First-principles data

We ran HSE06 on the (10-10) surface of Pd5Sn (space group R32) (6.9 Å film) (remark: doubtful) and found that its density of states within about 0.2 eV of the Fermi level is 0.482 states/eV per atom.